Compound	Symmetry	Case	Theory	Electron band mass [mₑ]
K2NaGaP2	Ibam	+3% uniaxial strain along [010], other dimensions held	PBE+D4	0.17